* Sr2TiAlO6 (Fm-3m): r²SCAN average DOS within approximately ±0.4 eV of the Fermi level 0.461 states/eV per atom
* SrCa2Zn2Ga2 (R-3m), neutral vacant Zn site, 28-atom host supercell: GGA-PBEsol average DOS within approximately ±0.4 eV of the Fermi level 0.491 states/eV per atom
* Sr2Au4ZnGe3 (P-4m2), neutral vacant Ge site (5-fold site), 30-atom host supercell: GGA-PBEsol average DOS within approximately ±0.4 eV of the Fermi level 0.410 states/eV per atom
* SrNiSn2Ge (I4mm), neutral Sr vacancy, 25-atom cell: AM05 average DOS within approximately ±0.4 eV of the Fermi level 0.396 states/eV per atom
* HfCu8In3 (Cm), substitutional Zn on the In site (next to 12 Cu, 3 Hf and 1 In), 1 of 9 replaced: HSE06 average DOS within approximately ±0.4 eV of the Fermi level 0.178 states/eV per atom
* CdSnBi2 (I-42d), neutral vacant Sn site, 32-atom host supercell: r²SCAN average DOS within approximately ±0.4 eV of the Fermi level 0.444 states/eV per atom
* Ti2V13W12 (I4/mmm), close pair: TM average DOS within approximately ±0.4 eV of the Fermi level 1.097 states/eV per atom
* VRh3 (P63/mmc): HSE03 average DOS within approximately ±0.4 eV of the Fermi level 0.565 states/eV per atom
* Y4GaN3 (P63/mmc), neutral Ga-on-Y antisite (6-fold site), 48-atom cell: LDA average DOS within approximately ±0.4 eV of the Fermi level 0.322 states/eV per atom
* Pt5Pd (P4/mmm): GGA-PBEsol average DOS within approximately ±0.4 eV of the Fermi level 1.574 states/eV per atom
* Sc4Rh2PdZn (R-3m), substitutional Zr on the Sc site (next to 1 Pd, 4 Rh and 3 Zn), 1 of 16 replaced: GGA-PBEsol average DOS within approximately ±0.4 eV of the Fermi level 0.630 states/eV per atom
* FeRhS4 (P21/c): r²SCAN average DOS within approximately ±0.4 eV of the Fermi level 0.633 states/eV per atom